Simulation summary

Cr1 Eu1 O3, (001) surface slab, thickness of about 8 Å, with substitution of the outermost O by S by DFT (PBEsol) => largest spin moment on one atom 6.375 μB
tetragonal Hf3 Zn2 [P4/mmm, tetragonal], (101) surface, 9.5 Å thick film by r2SCAN meta-GGA => density of states within about 0.2 eV of the Fermi level 0.782 states/eV per atom
rhombohedral Bi1 O6 Sc1 Sr2 [R-3, rhombohedral] by SCAN+rVV10 => electron effective mass 0.62 electron masses
monoclinic Ag2 Sr1 Te2 [C2/c, monoclinic], (010) surface, 8.8 Å thick film by r2SCAN meta-GGA => electron affinity 2.33 eV